DFT results

HSE06-D3(BJ)//r2SCAN+rVV10 run on a-HfO2 (6.7 OH/nm²), reaction Hf(NMe2)4 → HfC8H24N4(H)* (in which the surface's O-H bond parts, with what it took from the surface in brackets; Hf(NMe2)4 = tetrakis(dimethylamido)hafnium) at a full inhibitor layer of butylphosphonic acid (bound by BuPO3H2 + OH* → PC4H10O3* + H2O; 3.3 per nm²), 1.19 nm² of surface per supercell (remark: not checked against measurements; an unconfirmed saddle; one patch of a glass that a learned potential made) finished: saddle-point energy relative to the isolated reactants = 0.54 eV, E_a from the adsorbed state = 1.33 eV, transition-state energy difference between the inhibited and uninhibited surfaces (inhibited − uninhibited, each at its best site) = 3.01 eV